Simulation summary

PBEsol predicts that AlIn5P4As2 [No. 156] (+2.4% equibiaxial strain in (0001)) has an energy relative to the unstrained cell of 12.15 meV/atom and a mean in-plane stress, positive in tension of 3.086 GPa. SevenNet-l3i5 (machine-learned potential) gives InSn3O [No. 221] (+2% equibiaxial strain in (001), other strain components zero) an energy relative to the unstrained cell of 3.643 meV/atom and a mean in-plane stress, positive in tension of 1.175 GPa.